When BiSb3Te6 (R3m) (-4.5% biaxial strain in the (0001) plane, other dimensions held) is calculated with CHGNet 0.3.0+D3(BJ) (machine-learned potential), the energy relative to the unstrained cell is 38.84 meV/atom and the mean in-plane stress, positive in tension is -4.952 GPa. When KNbO3 (Amm2) (+3% shear strain between [001] and [010]) is calculated with GGA-PBE, the energy relative to the unstrained cell is 0.502 meV/atom and the shear stress is 0.398 GPa. We ran Stillinger-Weber (force field) on Zn2TeSe (P-4m2) (+0.5% biaxial strain in the (100) plane) and found that its energy relative to the unstrained cell is 0.518 meV/atom and its mean in-plane stress, positive in tension is 0.591 GPa. We ran r²SCAN+D3(BJ) on InGaAl2N4 (P-42m) (-0.5% biaxial strain in the (001) plane) and found that its energy relative to the unstrained cell is 0.526 meV/atom and its mean in-plane stress, positive in tension is -1.262 GPa.